Calculated properties

| Crystal | Symmetry | Case | Functional | Remark | Result | experiment |
|---|---|---|---|---|---|---|
| CsFe2P4 | I4/mmm | - | r²SCAN | - | G-modulus 48 GPa; Young's modulus 116 GPa | - |
| arsenic tritelluride | P63 | - | HSE | - | calculated minimum direct band gap 1.31 eV | As2Te3 (C2/m): band gap 1.0 eV (298 K) |
| Cu5C2S | P-1 | - | r²SCAN | - | total magnetic moment per atom 0.00 Bohr magnetons per atom | - |
| K3SrF5 | Cmc21 | - | r²SCAN | - | total magnetic moment per atom 0.00 Bohr magnetons per atom | - |
| Cu2MgZrS4 | I-4 | - | r²SCAN | - | density ρ 3.73 g/cm^3; decomposition energy (negative if stable) 79 meV per atom; cohesive energy 4.49 eV atom⁻¹ | - |
| ordered Mg0.25Zn0.75S | P-43m | - | r²SCAN | - | bulk modulus K 73 GPa | - |
| Ca3OsO6 | P21/c | - | r²SCAN | - | V/N 12.7 Å³/atom | - |
| Cu3FeSc4O9 | P-6m2 | - | r2SCAN+U | - | maximum local magnetic moment 3.77 μB; magnetisation μ0M 0.00 T; energy change from FM to the most stable non-FM ordering -251 meV per magnetic atom | - |
| SrSnN2 | R-3m | - | r²SCAN | - | total magnetic moment per atom 0.00 Bohr magnetons per atom | - |
| CrB-type manganese monoboride | - | (010) surface | r²SCAN | - | surface formation energy 2.29 J m-2 | - |
| W7Si3 | I422 | - | r²SCAN | - | enthalpy of formation -0.05 eV atom⁻¹ | - |
| Ti2RuSi | Fm-3m | - | r²SCAN | - | density ρ 6.41 g/cm^3; cohesive energy 5.57 eV atom⁻¹; density of states at the Fermi energy 1.211 per eV per atom | - |
| GeVO3 | R-3 | start: HSE06 | spin-polarised G0W0 from HSE06 (with r2SCAN+U's spin-orbit coupling added) | - | QP band gap Eg (G0W0/HSE06, with SOC) 3.07 eV; energy separation between spin-up and spin-down conduction band minima from one-shot GW on HSE06 with spin-orbit interaction 0.00 eV; energy of the lowest unoccupied d state above the CBM (G0W0 on HSE06, with SOC) 1.49 eV | - |
| HgSc5Cr5F30 | Amm2 | - | r2SCAN+U | - | V/N 15.1 Å³/atom | - |
| Zr8O10N2Se3 | R-3m | - | HSE | - | calculated minimum direct band gap 1.98 eV; calculated SOC-corrected band gap 0.54 eV | - |
| Ca2Ga(CN2)2N | P21/m | - | r²SCAN | - | density ρ 2.92 g/cm^3; cohesive energy 5.51 eV atom⁻¹ | - |
| Hf3P2S3 | P2/m | - | r2SCAN+rVV10 | - | V/N 21.5 Å³/atom | - |
| MgRu | P41 | - | r²SCAN | the magnetic order is undecided | maximum local magnetic moment 0.33 μB; magnetisation μ0M 0.00 T; magnitude of the spin polarisation P at the Fermi energy 0.00 %; energy change from FM to the most stable non-FM ordering -2 meV per magnetic atom | - |
| ErZrSbO5 | P2/c | - | r2SCAN+rVV10 | 4f moments left out | total magnetic moment per atom 0.00 Bohr magnetons per atom | - |
| BaPbSn | P2/m | start: HSE06 | G0W0 from HSE06 with spin-orbit coupling | - | E_inv (G0W0, negative for inverted bands) -2.03 eV | - |
| Nb2Mn3Be | R-3m | (10-14) surface, no spin | GGA-PBEsol | - | surface formation energy 3.29 J m-2 | - |
| TaSi | P2/c | - | r²SCAN | - | V/N 15.3 Å³/atom | - |
| LiAgFeNbO5 | Pmn21 | - | a learned potential, on a structure that the potential relaxed and DFT didn't | - | volume after relaxation with a machine-learning interatomic potential instead of DFT 11.99 Å³/atom; MLIP formation energy (MLIP-relaxed structure, no DFT relaxation) -1.980 eV atom⁻¹; machine-learned force field energy above the hull of competing phases (MLFF-optimised geometry, not optimised by DFT) 90 meV per atom | - |
| CrFeAl | P4/nmm | - | r²SCAN | - | bulk modulus K 128 GPa | - |